Crystal & Space group & System & Functional & Remark & ΔEf [eV] \\
\hline
AlGa₄P₃Sb₂ & Cm & Gaᵢ⁰, 30-site supercell, all Δμ = 0 relative to the elemental phases & HSE & doubtful: it includes the strain energy of another functional's geometry & 3.05 \\
Mg6ZnIn2 & P-62m & neutral In-on-Mg antisite (13-fold site), 27-atom cell, from the pure elements & r²SCAN+D3(BJ) & - & 0.31 \\
LaCu2GeSi & I4mm & neutral Si vacancy, 25-atom cell, from the pure elements & PET-MAD-S 1.6 (machine-learned potential) & - & 1.95 \\
intermetallic Mg₁₂PtIn₃ & P4/mmm & Ptᵢ⁰, 32-site supercell, all Δμ = 0 relative to the elemental phases & r²SCAN+D3(BJ)+SOC & doubtful: it includes the strain energy of another functional's geometry & -0.63 \\